Within DFT (r2SCAN), Hf2V2SiGe [Cmcm] is found to have a density ρ of 9.609 g/cc, an average nearest-neighbour interatomic distance of 2.620 Å, a unit-cell parameter a of 5.206 Å, a lattice parameter b of 14.27 Å, a unit-cell edge length c of 5.206 Å and an average bond length from Ge to its 9 closest atoms of 2.663 Å. Within hybrid DFT (HSE06), the (11-20) surface of BaMnPtO6 [P312] (10.2 Å film) is found to have a CBM depth below vacuum of 5.5 eV. ordered Hf1.5Ti0.5Pd (110) [P4mm] (film thickness 9.1 Å) was studied in HSEsol, where its WF equals 3.9 eV. Within PET-OMat-S (machine-learned potential), a (110)-oriented surface of titanium vanadium carbide TiVC [I4_1md] (film thickness 6.4 Å) is found to have an E_surf of 2.0 J/m2. In experiments on ZnSe0.5Te0.5 (alloy, F-43m), the band gap is 2.3 eV. Within r²SCANh, ordered ZnSe0.5Te0.5 [Cm] is found to have a calculated maximum gap around the Fermi energy of 2.057 eV and a calculated energy separation between the highest filled and lowest empty states of 2.057 eV. H4 K4 S3 Se1 [P1] was studied in WC, where its calculated bandgap equals 3.0 eV. ordered In0.6Al0.1Ga0.3P [C2] was studied in hybrid DFT (HSE06), where its density ρ equals 4.376 g/cc, its average nearest-neighbour interatomic distance equals 2.464 Å, its unit-cell parameter a equals 5.707 Å, its lattice parameter b equals 28.77 Å, its unit-cell edge length c equals 5.708 Å and its β (conventional cell) equals 90.03 degrees. Experimentally, bulk In2S3 (β, I41/amd) has a band gap of 2.0 eV. Within PBEsol+D3(BJ), ε-indium sulphide (11-20) (film thickness 13.1 Å) is found to have a calculated bandgap of 0.4 eV.